Task: estimate the r2SCAN result for Ca2Au3Ge2 (C2/m).
Answer: (ρλ)_max (worst transport axis) 37.1 ×10⁻¹⁶ Ω m²

Task: estimate the r2SCAN+rVV10 result for Cm2PoS2 (P-3m1, No. 164).
Answer: magnitude of the Cm spin magnetic moment with spin-orbit coupling 6.51 μ_B